[r²SCAN] Al2SeS, sheet, -2% biaxial strain in its plane: EA = 3.92 eV
[rVV10] O2 W1 (R3m): lowest zone-centre optic mode frequency (negative when imaginary) = 464.5 cm⁻¹
[r²SCAN] Al3 La2 Lu1 Se9 (Cmmm), at 6 GPa (remark: doubtful): D(E) averaged from about 0.4 eV below to about 0.4 eV above E_F = 0.097 states/eV per atom
[GGA-PBEsol] MnSbO3 (R3m), -2% biaxial strain in the (0001) plane (remark: doubtful): D(E) averaged from about 0.2 eV below to about 0.2 eV above E_F = 0.139 states/eV per atom, spin polarisation near the Fermi level = 93.35 %
[PBE+D3(BJ)] Te (Pmma) (remark: doubtful): D(E) averaged from about 0.2 eV below to about 0.2 eV above E_F = 0.545 states/eV per atom, ⟨v_F⟩ = 11.93 10⁵ m/s
[PBE+D3(BJ)] F3 In1 (R-3c): ⟨ε_∞⟩ = 2.249, static refractive index n(0) averaged over directions = 1.500, double refraction (n_e − n_o) = 0.010 [experimental value: refractive index 1.453 (at 589 nm, only one index listed)]
[GGA-PBEsol] berlinite (AlPO₄) (P3₂21), -3% uniaxial deformation along [11-20]: E_strained − E_unstrained = 2.382 meV/atom, applied uniaxial stress (σ > 0 for tension) = -1.586 GPa
[MACE-MPA-0 (machine-learned potential)] Hf1 N3 Ru1 Ti1 (P3m1): average volume per atom = 10.4 A^3/atom
[PET-MAD-S 1.6 (machine-learned potential)] C1 N1 Nb1 Ta1 (Cm), +1.2% uniaxial deformation along [100]: average volume per atom = 11.2 A^3/atom
[GGA-PBE] As4 Co2 Hf2 Zr7 (P4/mbm): formation energy per atom = -0.82 eV per atom
[GGA-PBE] Ca3 Co2 Ge3 (Cmcm): theoretical E_CBM − E_VBM over the mesh k-points only (may exceed the true E_g, taken as 0 if below 0.1 eV) = 0.00 eV
[GGA-PBE] Pt3PdSi4 (Pm), -2.4% biaxial strain in the (001) plane: average volume per atom = 14.9 A^3/atom